Relaxed structures from a DFT study of N on O's site in a stack of amorphous Al2O3 between TiN(001) electrodes with 5.2 more O per nm²

They can include metastable forms and reference structures, such as a clean host or a free molecule. Learned potentials proposed many of the starting structures, and made any amorphous part.

A periodic cell (Al68N66O113Ti65), relaxed in r2SCAN:
312
Lattice="10.79 0 0 0 10.79 0 0.1492 -0.0123 27.499" pbc="T T T"
Ti 8.814 4.169 0.024
N 0.96 0.556 0.142
N 9.296 2.193 0.138
N 6.789 3.837 0.146
N 0.158 4.621 0.113
Ti 2.297 5.043 0.08
N 4.309 5.487 0.092
N 8.47 6.369 0.12
Ti 10.608 6.863 0.094
Ti 8.054 8.5 0.067
N 5.137 1.331 0.159
N 2.655 2.992 0.155
N 1.825 7.171 0.241
N 5.925 7.969 0.197
N 10.107 8.857 0.188
N 3.482 9.627 0.21
N 7.611 10.476 0.151
N 8.861 4.252 2.142
N 9.693 0.119 2.205
Ti 0.966 0.552 2.237
N 3.06 0.931 2.219
Ti 5.132 1.36 2.215
N 7.201 1.765 2.207
Ti 9.285 2.154 2.22
N 0.572 2.593 2.194
Ti 2.674 2.988 2.231
N 4.716 3.417 2.235
Ti 6.758 3.815 2.22
Ti 0.163 4.623 2.203
N 2.235 5.074 2.194
Ti 4.318 5.485 2.245
N 6.373 5.914 2.169
Ti 8.433 6.339 2.201
N 10.531 6.751 2.194
N 3.888 7.57 2.24
Ti 5.909 7.992 2.226
N 8.027 8.419 2.188
N 1.401 9.253 2.229
Ti 3.474 9.653 2.242
N 5.542 10.067 2.224
Ti 7.614 10.506 2.24
Ti 1.854 7.178 2.262
Ti 10.12 8.878 2.267
Ti 9.694 0.113 4.337
N 0.979 0.521 4.335
N 5.131 1.35 4.332
N 9.28 2.181 4.32
N 2.642 3.008 4.335
N 6.786 3.843 4.334
Ti 8.865 4.265 4.32
N 0.151 4.673 4.321
Ti 2.223 5.084 4.319
Ti 6.375 5.912 4.33
N 8.448 6.335 4.319
Ti 10.521 6.746 4.303
N 5.957 7.992 4.34
Ti 8.031 8.408 4.321
Ti 1.393 9.235 4.345
N 3.467 9.648 4.348
N 7.62 10.486 4.337
Ti 3.06 0.929 4.362
Ti 7.201 1.77 4.356
Ti 0.571 2.6 4.364
Ti 4.716 3.422 4.374
N 4.3 5.497 4.354
N 1.808 7.161 4.355
Ti 3.881 7.575 4.382
N 10.108 8.828 4.353
Ti 5.542 10.068 4.371
Ti 0.968 0.496 6.44
Ti 5.126 1.339 6.435
Ti 9.294 2.162 6.427
Ti 2.635 3.006 6.436
Ti 0.145 4.706 6.422
Ti 8.473 6.37 6.426
Ti 5.972 8 6.437
Ti 3.457 9.643 6.442
Ti 7.646 10.471 6.43
N 9.698 0.104 6.467
N 3.05 0.927 6.501
N 7.209 1.766 6.481
N 0.565 2.603 6.488
N 4.71 3.424 6.507
Ti 6.791 3.861 6.454
N 8.869 4.267 6.478
N 2.213 5.085 6.491
Ti 4.283 5.507 6.477
N 6.38 5.928 6.486
N 10.513 6.753 6.45
Ti 1.767 7.161 6.468
N 3.882 7.578 6.512
N 8.034 8.417 6.5
Ti 10.103 8.823 6.461
N 1.387 9.231 6.485
N 5.546 10.065 6.508
N 0.998 0.518 8.506
N 5.112 1.348 8.498
N 9.294 2.185 8.471
N 2.639 2.985 8.521
N 6.804 3.857 8.516
N 4.301 5.507 8.53
N 8.437 6.366 8.508
N 1.771 7.134 8.492
N 5.972 8.009 8.539
N 10.077 8.826 8.533
N 3.476 9.64 8.538
N 7.631 10.493 8.539
Ti 7.234 1.718 8.622
Ti 0.583 2.581 8.624
Ti 8.904 4.261 8.628
N 0.129 4.705 8.562
Ti 3.05 0.889 8.71
Ti 4.646 3.35 8.652
Ti 6.444 5.986 8.679
Ti 3.901 7.618 8.667
Ti 5.537 10.087 8.702
Ti 2.148 5.115 8.761
Ti 8.011 8.47 8.797
Ti 1.371 9.208 8.796
Ti 9.734 0.127 8.883
Ti 10.428 6.781 8.99
O 7.16 2.003 10.433
O 4.865 3.62 10.53
O 8.661 4.166 10.547
O 2.505 5.125 10.537
O 6.264 5.654 10.505
O 3.87 7.316 10.538
O 1.451 8.954 10.5
O 9.887 0.199 10.581
O 3.075 0.883 10.65
O 0.551 2.651 10.557
O 5.569 10.205 10.633
Al 6.77 3.86 10.736
O 10.118 6.88 10.716
Al 4.395 5.543 10.777
O 7.92 8.55 10.763
Al 1.874 1.892 11.543
Al 10.041 3.523 11.467
Al 2.512 8.026 11.53
Al 9.206 7.916 11.841
Al 6.829 9.588 11.8
Al 4.266 10.774 11.758
Al 7.508 1.734 12.133
O 2.733 3.225 12.284
Al 2.019 4.926 12.324
O 3.363 9.331 12.339
O 7.975 0.053 12.353
Al 10.022 0.118 12.382
O 9.21 2.267 12.446
O 6.503 3.203 12.477
O 0.234 4.52 12.48
O 4.376 5.216 12.528
O 1.921 6.742 12.545
O 10.295 9.136 12.549
O 0.983 0.852 12.629
Al 4.584 3.291 12.641
O 4.566 1.381 12.882
N 5.987 8.559 13.126
O 5.62 10.11 13.198
O 8.602 7.706 13.534
Al 4.268 8.737 13.764
O 10.004 0.529 14.225
Al 9.371 2.43 14.245
Al 10.373 8.319 14.169
O 8.996 4.208 14.319
Al 10.819 4.622 14.346
O 1.954 4.895 14.278
Al 1.014 1.165 14.429
Al 4.777 5.604 14.359
O 10.715 6.518 14.442
Al 1.928 6.829 14.426
O 3.771 7.147 14.388
O 1.409 8.604 14.432
O 4.44 3.786 14.466
O 6.532 6.098 14.474
Al 7.093 7.959 14.54
Al 4.208 0.892 14.604
O 0.277 2.786 14.626
O 2.697 1.801 14.661
O 3.761 9.983 14.962
O 8.049 1.608 15.074
Al 2.778 3.498 15.055
Al 7.821 5.13 15.235
O 7.413 9.687 15.333
Al 8.855 10.685 15.443
O 9.867 9.076 15.702
Al 2.212 9.498 15.694
O 1.309 0.182 15.906
O 5.243 1.422 15.93
Al 6.765 2.263 15.998
O 1.545 6.763 16.209
O 6.115 7.922 16.226
O 6.968 3.967 16.251
O 10.705 4.684 16.337
O 8.691 6.312 16.293
Al 10.544 6.423 16.272
O 4.422 5.535 16.404
O 2.338 3.588 16.823
Al 6.917 9.325 16.999
Al 5.48 6.639 17.197
O 2.785 8.758 17.228
O 8.885 0.079 17.285
Al 0.617 3.583 17.454
Al 9.815 9.213 17.499
O 10.795 1.93 17.558
Al 3.571 4.593 17.643
Al 1.327 0.684 17.654
O 3.264 0.894 17.81
Al 5.083 1.411 17.826
O 6.939 1.906 17.755
Al 1.756 7.337 17.822
O 10.545 7.439 17.831
Al 8.297 6.701 17.987
O 8.164 8.475 17.97
O 0.578 9.87 18.038
O 5.66 10.147 18.007
Al 6.874 3.84 18.145
O 6.765 5.812 18.124
O 4.828 3.371 18.16
Al 4.145 9.173 18.23
Al 9.012 1.654 18.284
O 8.728 3.505 18.358
O 2.467 5.785 18.461
O 4.731 7.521 18.539
O 0.404 3.933 19.27
O 9.215 6.124 19.451
O 1.473 0.719 19.562
Al 3.212 1.014 19.614
O 1.466 7.745 19.621
O 5.032 1.234 19.715
Al 9.478 4.371 19.672
Al 0.956 9.785 19.788
O 3.711 9.877 19.802
O 6.614 3.787 19.898
Al 10.465 7.39 19.9
O 9.222 1.214 20.043
O 4.372 5.287 19.998
O 10.017 9.178 20.069
O 3.079 2.762 20.198
Al 4.828 3.46 20.158
Al 2.799 6.239 20.178
Al 5.278 6.881 20.19
Al 5.65 10.305 20.233
O 6.204 8.516 20.411
Al 1.531 3.463 20.599
Al 8.854 10.329 21.011
O 3.742 7.475 21.12
O 7.113 0.148 21.177
O 1.831 5.128 21.181
O 8.924 3.863 21.293
O 6.608 6.203 21.311
O 1.665 9.751 21.422
Al 6.94 4.367 21.531
O 10.63 6.849 21.648
Al 3.391 9.172 21.618
Al 9.661 2.108 21.652
Al 7.012 7.863 21.828
O 0.576 2.68 21.855
O 5.379 3.434 21.942
O 4.874 10.146 21.916
O 8.52 8.716 22.046
O 9.927 0.317 22.248
Al 0.928 5.753 22.523
Al 6.034 0.429 22.667
Al 0.693 10.435 22.752
Al 9.772 7.804 22.887
O 7.314 4.619 23.287
O 9.047 2.439 23.401
O 1.661 0.935 23.512
O 4.727 1.387 23.46
Al 4.525 3.329 23.546
O 2.772 3.583 23.496
O 6.423 7.761 23.514
O 0.265 8.86 23.515
O 3.048 9.436 23.482
Al 1.266 2.727 23.619
O 0.132 4.573 23.616
O 2.004 6.695 23.557
Al 9.021 4.302 23.668
O 9.004 6.474 23.738
O 4.717 5.29 23.796
O 7.326 10.65 23.8
Al 6.314 5.961 23.948
Al 3.32 0.374 23.995
Al 1.877 8.339 24.246
Al 8.524 1.082 24.448
Al 3.231 5.795 24.527
Al 6.947 9.071 24.635
O 0.691 2.878 25.44
O 4.869 3.326 25.419
O 9.708 0.259 25.471
O 9.198 4.529 25.534
Al 0.33 4.769 25.509
Al 8.746 6.493 25.521
O 3.716 7.284 25.481
O 7.445 1.832 25.615
O 6.904 6.03 25.616
O 8.22 8.314 25.628
O 5.66 9.725 25.616
O 3.248 0.767 25.678
O 2.127 5.092 25.709
O 10.624 6.564 25.761
O 1.583 9.107 25.755
Ti 4.88 3.378 27.124
Ti 9.848 0.116 27.227
Ti 3.965 7.544 27.224
Ti 7.322 1.733 27.339
Ti 0.742 2.524 27.27
Ti 3.228 0.92 27.385
Ti 5.639 10.006 27.352
Ti 6.469 5.922 27.462
Ti 1.55 9.272 27.464

A periodic cell (Al68N66O113Ti65, net moment 1 μB), relaxed in r2SCAN:
312
Lattice="10.79 0 0 0 10.79 0 0.1492 -0.0123 27.499" pbc="T T T"
Ti 8.818 4.155 0.007
N 0.966 0.541 0.133
N 5.145 1.319 0.148
N 9.303 2.178 0.129
N 2.663 2.98 0.144
N 6.798 3.822 0.136
N 0.165 4.61 0.106
Ti 2.306 5.028 0.071
N 4.319 5.464 0.094
N 8.476 6.352 0.113
Ti 10.616 6.848 0.084
Ti 8.058 8.484 0.061
N 7.622 10.461 0.139
N 1.83 7.157 0.235
N 5.937 7.956 0.19
N 10.114 8.842 0.18
N 3.489 9.615 0.201
N 8.87 4.236 2.133
N 9.703 0.103 2.198
Ti 0.975 0.537 2.228
N 3.067 0.917 2.206
Ti 5.141 1.344 2.207
N 7.212 1.749 2.196
Ti 9.294 2.138 2.213
N 0.58 2.578 2.181
Ti 2.682 2.972 2.225
N 4.726 3.401 2.226
Ti 6.769 3.797 2.213
Ti 0.169 4.607 2.196
N 2.242 5.058 2.185
Ti 4.327 5.466 2.24
N 6.382 5.897 2.161
Ti 8.445 6.322 2.195
N 10.538 6.736 2.187
N 3.896 7.553 2.224
Ti 5.923 7.978 2.22
N 8.037 8.402 2.176
N 1.408 9.238 2.22
Ti 3.484 9.641 2.236
N 5.552 10.053 2.206
Ti 7.623 10.489 2.232
Ti 1.86 7.161 2.255
Ti 10.126 8.863 2.257
Ti 9.704 0.098 4.331
N 0.988 0.506 4.328
Ti 3.07 0.915 4.349
N 5.143 1.332 4.324
Ti 7.215 1.751 4.342
N 9.29 2.164 4.319
Ti 0.578 2.583 4.347
N 2.651 2.992 4.329
N 6.798 3.824 4.327
Ti 8.874 4.245 4.312
N 0.16 4.656 4.317
Ti 2.232 5.068 4.313
N 4.31 5.48 4.346
Ti 6.386 5.891 4.318
N 8.459 6.316 4.315
Ti 10.531 6.73 4.297
N 1.818 7.145 4.348
N 5.968 7.973 4.331
Ti 8.044 8.391 4.304
N 10.118 8.811 4.347
Ti 1.4 9.22 4.334
N 3.478 9.632 4.336
Ti 5.555 10.05 4.346
N 7.632 10.468 4.333
Ti 4.729 3.404 4.362
Ti 3.89 7.559 4.366
Ti 0.983 0.486 6.436
Ti 5.143 1.317 6.424
Ti 9.308 2.145 6.432
Ti 2.638 2.992 6.429
Ti 6.807 3.831 6.448
Ti 0.153 4.681 6.422
Ti 8.483 6.35 6.423
N 10.523 6.735 6.444
Ti 5.992 7.981 6.425
Ti 3.472 9.626 6.427
Ti 7.654 10.451 6.431
N 9.71 0.087 6.46
N 3.063 0.913 6.483
N 7.223 1.743 6.474
N 0.576 2.587 6.486
N 4.722 3.406 6.492
N 8.88 4.246 6.475
N 2.224 5.07 6.481
Ti 4.296 5.491 6.465
N 6.392 5.903 6.474
Ti 1.775 7.145 6.458
N 3.894 7.559 6.497
N 8.047 8.396 6.479
Ti 10.109 8.806 6.464
N 1.396 9.216 6.471
N 5.559 10.044 6.473
N 1.026 0.51 8.488
N 5.13 1.325 8.486
N 9.311 2.168 8.479
N 2.647 2.976 8.509
N 6.814 3.816 8.494
N 4.311 5.496 8.521
N 8.445 6.345 8.505
N 1.785 7.13 8.483
N 5.993 7.972 8.508
N 10.091 8.806 8.531
N 3.48 9.623 8.498
N 7.644 10.465 8.538
N 0.137 4.685 8.562
Ti 3.058 0.881 8.704
Ti 7.237 1.695 8.677
Ti 0.6 2.573 8.689
Ti 4.668 3.337 8.653
Ti 8.903 4.233 8.654
Ti 6.457 5.951 8.69
Ti 3.913 7.596 8.667
Ti 5.541 10.046 8.731
Ti 2.161 5.108 8.756
Ti 1.404 9.191 8.803
Ti 9.77 0.107 8.885
Ti 8.013 8.448 8.855
Ti 10.436 6.77 8.986
O 7.173 1.943 10.468
O 4.848 3.612 10.499
O 8.643 4.142 10.546
O 2.495 5.177 10.525
O 6.283 5.602 10.498
O 3.91 7.318 10.54
O 1.549 8.981 10.507
O 5.494 9.973 10.529
O 10.032 0.177 10.557
O 3.115 0.926 10.614
O 0.572 2.635 10.596
O 10.126 6.895 10.703
Al 6.762 3.786 10.834
Al 4.402 5.53 10.772
O 7.908 8.523 10.769
Al 9.998 3.467 11.502
Al 1.968 1.911 11.633
Al 2.613 8.097 11.572
Al 4.364 0.141 11.764
Al 9.24 7.952 11.849
Al 6.854 9.66 11.862
Al 7.335 1.487 12.24
O 2.679 3.378 12.257
Al 1.91 4.995 12.303
O 8.275 10.683 12.325
Al 10.104 0.07 12.392
O 9.083 2.27 12.444
O 3.525 9.403 12.361
O 5.989 0.325 12.529
O 6.381 3.11 12.505
O 0.159 4.557 12.476
O 4.471 5.245 12.518
O 10.431 9.085 12.534
O 1.966 6.793 12.555
O 1.029 0.89 12.695
Al 4.496 3.322 12.714
O 4.025 1.487 12.96
N 6.055 8.616 13.226
O 8.647 7.735 13.537
Al 4.32 8.766 13.817
O 10.021 0.546 14.243
Al 9.289 2.46 14.201
Al 10.41 8.328 14.169
O 8.948 4.249 14.323
O 1.919 4.942 14.313
Al 4.821 5.642 14.289
Al 10.776 4.642 14.363
O 3.811 7.167 14.402
O 1.46 8.622 14.428
Al 0.967 1.262 14.495
O 4.418 3.87 14.51
O 6.549 6.109 14.506
O 10.717 6.538 14.462
Al 1.94 6.847 14.453
O 0.167 2.835 14.614
Al 7.149 7.944 14.56
Al 4.026 1.055 14.688
O 2.572 2.005 14.916
O 3.81 10.073 14.938
O 7.99 1.602 15.027
Al 2.807 3.695 15.26
Al 7.816 5.142 15.281
O 7.404 9.707 15.325
Al 8.852 10.702 15.415
O 9.868 9.08 15.694
Al 2.241 9.542 15.671
O 1.312 0.191 15.911
O 5.201 1.485 15.937
Al 6.747 2.277 15.993
O 1.531 6.824 16.228
O 6.123 7.94 16.232
O 6.958 3.979 16.282
O 8.678 6.343 16.316
Al 10.541 6.45 16.292
O 10.695 4.711 16.372
O 4.364 5.538 16.519
O 2.35 3.7 17.014
Al 6.906 9.355 16.995
Al 5.455 6.668 17.192
O 2.782 8.818 17.214
O 8.894 0.111 17.259
Al 0.614 3.637 17.522
Al 9.802 9.245 17.482
O 10.803 1.97 17.578
Al 1.313 0.7 17.66
O 6.956 1.901 17.748
O 3.275 0.872 17.824
Al 5.084 1.431 17.83
Al 1.722 7.424 17.834
Al 3.604 4.686 17.889
O 10.524 7.47 17.857
Al 8.271 6.739 18.006
O 8.155 8.517 17.972
O 0.553 9.893 18.045
O 5.659 10.192 18.009
O 4.859 3.334 18.182
Al 6.861 3.842 18.157
O 6.736 5.854 18.159
Al 4.13 9.238 18.22
Al 9.005 1.678 18.28
O 8.717 3.533 18.381
O 2.353 5.885 18.51
O 4.706 7.58 18.515
O 0.375 3.966 19.331
O 9.184 6.16 19.473
O 1.465 0.722 19.566
Al 3.197 1.018 19.623
O 1.437 7.858 19.641
Al 9.449 4.405 19.702
O 5.022 1.264 19.753
O 4.321 5.266 19.804
Al 0.941 9.79 19.797
O 3.722 9.898 19.822
O 6.617 3.778 19.915
Al 10.444 7.425 19.896
O 9.201 1.234 20.046
Al 4.848 3.358 20.147
Al 5.274 6.882 20.113
O 9.995 9.206 20.096
O 3.059 2.769 20.191
Al 2.76 6.278 20.189
Al 5.644 10.303 20.243
O 6.204 8.514 20.381
Al 1.524 3.476 20.632
Al 8.829 10.337 21.013
O 3.751 7.461 21.105
O 7.097 0.156 21.181
O 1.859 5.139 21.217
O 8.911 3.899 21.331
O 6.542 6.196 21.284
O 1.664 9.78 21.435
Al 6.9 4.382 21.54
O 10.637 6.853 21.642
Al 3.386 9.167 21.62
Al 9.638 2.119 21.651
Al 6.967 7.852 21.818
O 0.557 2.67 21.862
O 5.337 3.456 21.933
O 4.892 10.096 21.936
O 8.482 8.699 22.043
O 9.888 0.327 22.259
Al 0.929 5.764 22.539
Al 6.029 0.404 22.682
Al 0.658 10.448 22.741
Al 9.744 7.795 22.869
O 7.282 4.627 23.288
O 4.717 1.373 23.441
O 9.032 2.448 23.4
O 1.629 0.917 23.53
Al 4.497 3.321 23.542
O 2.755 3.518 23.468
O 6.408 7.74 23.515
O 0.224 8.87 23.498
O 3.039 9.429 23.482
Al 1.241 2.708 23.622
Al 9.01 4.321 23.631
O 0.135 4.572 23.614
O 1.999 6.719 23.574
O 9.008 6.447 23.724
O 4.683 5.285 23.801
O 7.33 10.634 23.801
Al 3.301 0.372 23.988
Al 6.28 5.952 23.967
Al 1.823 8.369 24.22
Al 8.528 1.075 24.435
Al 3.238 5.855 24.559
Al 6.95 9.052 24.631
O 0.686 2.872 25.44
O 4.872 3.312 25.407
O 9.715 0.252 25.458
O 9.194 4.522 25.523
Al 0.332 4.758 25.5
Al 8.746 6.474 25.512
O 3.774 7.288 25.513
O 7.448 1.815 25.608
O 6.902 6.018 25.618
O 8.228 8.293 25.615
O 5.67 9.716 25.613
O 3.251 0.759 25.671
O 2.135 5.087 25.697
O 1.574 9.093 25.75
O 10.626 6.553 25.752
Ti 4.887 3.361 27.113
Ti 9.855 0.101 27.212
Ti 7.331 1.717 27.331
Ti 0.748 2.512 27.27
Ti 3.986 7.539 27.255
Ti 5.649 9.997 27.347
Ti 3.235 0.906 27.378
Ti 6.477 5.905 27.464
Ti 1.56 9.257 27.461

A periodic cell (Al68N66O113Ti65, net moment 1 μB), relaxed in r2SCAN:
312
Lattice="10.79 0 0 0 10.79 0 0.1492 -0.0123 27.499" pbc="T T T"
Ti 8.81 4.17 0.043
N 0.96 0.562 0.147
N 9.295 2.193 0.138
N 6.784 3.839 0.149
N 0.149 4.62 0.116
Ti 2.293 5.05 0.083
N 4.3 5.507 0.066
N 8.47 6.374 0.117
Ti 10.605 6.867 0.096
Ti 8.062 8.505 0.068
N 7.607 10.477 0.147
N 5.137 1.331 0.163
N 2.656 2.992 0.159
N 1.827 7.176 0.232
N 5.918 7.97 0.189
N 10.106 8.859 0.187
N 3.481 9.62 0.207
N 8.86 4.252 2.144
N 9.695 0.119 2.201
Ti 0.969 0.552 2.239
N 3.063 0.93 2.223
Ti 5.133 1.356 2.215
N 7.202 1.764 2.207
Ti 9.285 2.152 2.22
N 0.574 2.592 2.193
Ti 2.677 2.991 2.23
N 4.716 3.419 2.234
Ti 6.756 3.817 2.218
Ti 0.165 4.623 2.201
N 2.236 5.074 2.193
Ti 4.316 5.492 2.241
N 6.372 5.916 2.164
Ti 8.433 6.343 2.198
N 10.533 6.751 2.193
N 3.889 7.57 2.246
Ti 5.904 7.99 2.219
N 8.028 8.419 2.185
N 1.404 9.254 2.231
Ti 3.475 9.646 2.234
N 5.542 10.067 2.223
Ti 7.616 10.505 2.238
Ti 1.861 7.179 2.263
Ti 10.124 8.879 2.267
Ti 9.696 0.112 4.331
N 0.984 0.519 4.333
N 5.137 1.345 4.335
N 9.284 2.179 4.319
N 2.648 3.005 4.331
N 6.79 3.84 4.333
Ti 8.869 4.261 4.314
N 0.156 4.67 4.313
Ti 2.23 5.081 4.313
N 4.306 5.496 4.35
Ti 6.379 5.909 4.321
N 8.452 6.332 4.313
Ti 10.528 6.744 4.305
N 1.815 7.16 4.349
N 5.963 7.99 4.335
Ti 8.035 8.407 4.321
N 10.115 8.827 4.345
Ti 1.4 9.234 4.343
N 3.475 9.646 4.348
N 7.624 10.484 4.333
Ti 3.07 0.925 4.374
Ti 7.201 1.767 4.357
Ti 0.578 2.597 4.366
Ti 4.721 3.417 4.381
Ti 3.889 7.577 4.389
Ti 5.55 10.066 4.365
Ti 0.97 0.492 6.436
Ti 5.143 1.322 6.443
Ti 9.297 2.153 6.426
Ti 2.646 3.007 6.434
Ti 0.155 4.686 6.408
Ti 8.471 6.356 6.413
Ti 1.792 7.16 6.449
Ti 5.975 8.001 6.434
Ti 10.118 8.836 6.445
Ti 3.475 9.638 6.449
Ti 7.648 10.473 6.425
N 9.703 0.103 6.463
N 3.06 0.922 6.508
N 7.214 1.762 6.483
N 0.573 2.595 6.484
N 4.72 3.415 6.512
Ti 6.797 3.854 6.454
N 8.876 4.259 6.473
N 2.226 5.078 6.486
Ti 4.3 5.499 6.471
N 6.387 5.922 6.483
N 10.524 6.748 6.452
N 3.895 7.572 6.51
N 8.044 8.413 6.487
N 1.402 9.23 6.483
N 5.557 10.058 6.519
N 0.995 0.51 8.512
N 5.128 1.326 8.524
N 9.299 2.173 8.475
N 2.647 2.986 8.523
N 6.812 3.85 8.526
N 0.15 4.682 8.533
N 4.312 5.491 8.536
N 8.447 6.348 8.486
N 1.8 7.135 8.477
N 5.988 8.002 8.539
N 10.104 8.842 8.5
N 7.636 10.491 8.532
Ti 3.066 0.885 8.639
Ti 7.237 1.705 8.618
Ti 0.586 2.582 8.6
Ti 4.656 3.35 8.634
Ti 8.908 4.258 8.615
Ti 3.908 7.611 8.63
N 3.5 9.636 8.559
Ti 2.172 5.091 8.742
Ti 6.459 5.98 8.675
Ti 8.032 8.46 8.716
Ti 10.505 6.75 8.807
Ti 1.377 9.216 8.788
Ti 5.577 10.061 8.783
Ti 9.736 0.121 8.891
O 7.152 1.991 10.443
O 8.661 4.16 10.548
O 2.514 5.122 10.543
O 6.266 5.649 10.505
O 3.895 7.313 10.539
O 1.459 8.993 10.513
O 9.826 0.147 10.615
O 3.064 0.914 10.639
O 0.533 2.647 10.564
O 4.867 3.611 10.564
O 10.381 6.866 10.551
Al 6.784 3.853 10.726
O 8.013 8.544 10.65
Al 4.402 5.54 10.758
O 5.646 10.082 10.788
Al 1.845 1.885 11.527
Al 10.018 3.499 11.466
Al 2.533 8.018 11.474
Al 9.385 7.851 11.577
Al 4.222 10.781 11.623
Al 6.976 9.329 11.978
Al 7.434 1.683 12.137
O 2.741 3.198 12.3
Al 2.003 4.932 12.291
O 3.392 9.353 12.311
Al 9.964 0.118 12.398
O 7.863 0.015 12.482
O 9.172 2.221 12.453
O 6.486 3.189 12.494
O 0.217 4.518 12.477
O 4.379 5.229 12.534
O 0.953 0.831 12.621
Al 4.599 3.328 12.579
O 1.935 6.774 12.553
O 10.219 9.075 12.616
O 8.57 6.812 12.788
O 4.721 1.158 12.904
N 7.987 7.955 13.239
O 5.8 8.842 13.338
Al 4.131 8.746 13.777
O 9.999 0.499 14.242
Al 9.348 2.438 14.243
Al 10.617 8.451 14.218
O 8.976 4.214 14.323
Al 10.787 4.646 14.322
O 1.931 4.918 14.262
Al 0.995 1.162 14.412
O 4.416 3.753 14.443
Al 4.754 5.571 14.373
O 10.692 6.639 14.421
Al 1.963 6.818 14.428
O 3.789 7.138 14.393
O 1.579 8.666 14.448
Al 4.213 0.945 14.612
O 2.686 1.794 14.601
O 0.265 2.79 14.611
O 6.453 6.15 14.587
Al 6.783 8.057 14.673
Al 2.735 3.49 15.003
O 3.832 10.031 14.966
O 8.062 1.606 15.116
Al 7.796 5.158 15.226
O 7.347 9.724 15.413
Al 8.825 10.681 15.458
O 9.869 9.081 15.688
Al 2.305 9.571 15.767
O 1.331 0.208 15.908
O 5.232 1.447 15.954
Al 6.766 2.267 16.015
O 6.958 3.971 16.24
Al 10.522 6.468 16.248
O 1.537 6.793 16.192
O 10.704 4.725 16.288
O 8.679 6.329 16.277
O 5.98 8.011 16.333
O 4.388 5.53 16.397
O 2.301 3.577 16.777
Al 6.92 9.367 17.095
Al 5.438 6.624 17.23
O 2.837 8.746 17.244
O 8.868 0.056 17.312
Al 0.575 3.592 17.412
O 10.763 1.934 17.529
Al 9.825 9.212 17.527
Al 3.53 4.569 17.612
Al 1.316 0.714 17.666
O 3.248 0.926 17.816
O 6.928 1.915 17.771
Al 1.755 7.334 17.821
O 10.549 7.451 17.813
Al 5.055 1.465 17.853
Al 8.293 6.689 17.98
O 8.168 8.458 17.977
O 0.611 9.871 18.021
Al 6.87 3.856 18.143
O 6.762 5.805 18.094
O 5.673 10.146 18.12
O 4.803 3.389 18.158
Al 8.996 1.656 18.296
O 8.722 3.514 18.34
Al 4.171 9.134 18.293
O 2.47 5.774 18.451
O 4.713 7.478 18.602
O 0.395 3.927 19.232
O 9.222 6.12 19.431
O 1.45 0.745 19.558
Al 3.198 1.018 19.631
O 1.461 7.732 19.614
O 5.016 1.262 19.727
Al 9.476 4.366 19.663
Al 0.957 9.802 19.793
O 3.679 9.892 19.811
O 6.601 3.803 19.891
Al 10.458 7.394 19.91
O 9.229 1.218 20.046
O 10.011 9.188 20.022
O 4.356 5.287 20.065
O 3.068 2.77 20.206
Al 4.817 3.472 20.183
Al 2.787 6.242 20.185
Al 5.66 10.325 20.235
Al 5.258 6.878 20.264
O 6.194 8.518 20.444
Al 1.512 3.465 20.575
Al 8.869 10.331 21.027
O 3.719 7.487 21.142
O 7.122 0.156 21.179
O 1.785 5.13 21.153
O 8.922 3.848 21.272
O 6.627 6.202 21.322
O 1.66 9.761 21.423
Al 6.959 4.359 21.533
O 10.601 6.86 21.642
Al 3.384 9.187 21.638
Al 9.679 2.1 21.665
Al 7.045 7.865 21.838
O 0.588 2.695 21.857
O 4.864 10.181 21.905
O 5.398 3.42 21.95
O 8.552 8.726 22.046
O 9.967 0.306 22.245
Al 0.885 5.747 22.504
Al 6.037 0.441 22.673
Al 0.726 10.409 22.804
Al 9.8 7.822 22.925
O 7.326 4.614 23.288
O 9.043 2.428 23.397
O 1.693 0.963 23.503
O 4.731 1.402 23.472
O 2.788 3.679 23.543
O 1.993 6.649 23.511
O 6.433 7.77 23.512
O 0.325 8.828 23.546
O 3.059 9.443 23.487
Al 1.282 2.756 23.633
Al 4.559 3.334 23.564
O 10.91 4.561 23.615
Al 9.018 4.282 23.701
O 9.002 6.488 23.745
O 4.744 5.29 23.791
O 7.325 10.652 23.801
Al 6.332 5.968 23.949
Al 3.333 0.374 24.012
Al 2.01 8.257 24.328
Al 3.175 5.655 24.441
Al 8.52 1.081 24.462
Al 6.945 9.075 24.644
O 0.692 2.877 25.438
O 4.872 3.331 25.425
O 3.563 7.294 25.392
O 9.71 0.258 25.469
O 9.193 4.526 25.538
Al 0.315 4.766 25.528
Al 8.745 6.499 25.529
O 7.438 1.838 25.614
O 6.907 6.038 25.615
O 8.223 8.323 25.627
O 5.642 9.715 25.611
O 3.254 0.778 25.686
O 2.104 5.083 25.719
O 10.623 6.563 25.763
O 1.586 9.148 25.755
Ti 4.88 3.385 27.135
Ti 9.846 0.119 27.23
Ti 3.925 7.537 27.151
Ti 7.318 1.733 27.343
Ti 0.74 2.521 27.279
Ti 3.23 0.928 27.395
Ti 5.633 9.996 27.356
Ti 6.459 5.936 27.469
Ti 1.542 9.282 27.464
